First-principles data

At the r2SCAN with HSE06 band edges level, a substitutional Gd impurity at the Mg site in MgZn3Se4 (P-43m) (ordered alloy, chemical potentials referenced to the elemental phases) (remark: the guest's 4f shell is frozen; not checked against measurements) shows an energy of defect formation with the Fermi level at the gap centre of -0.78 eV and a stable charge state q at midgap E_F of 1 e.